Calculated properties

Q: What does r²SCAN+rVV10 give for a surface Ga atom (bonded to 3 As, and to N of the adsorbate; 0.2 Å below the adsorbate-free surface's top heavy atom; one of 2 alike) beside intact adsorbed Zr(NMe2)4 on bare GaAs (110) substrate (adsorbed at a surface density of 0.74 × 10¹⁴ per cm²)?
A: The min. Ga-As bond distance is 2.45 Å, the d_max(Ga–As) is 2.50 Å and the substrate–adsorbate bond distance d(Ga–N) is 2.08 Å.